First-principles data

CH2OH adsorbed on Mo(111) | optB88-vdW//rev-vdW-DF2 (remark: the same calculation in rev-vdW-DF2 missed its lab check) | reaction energy to form it from the gases CH<sub>4</sub>, H<sub>2</sub>O and H<sub>2</sub> 0.49 eV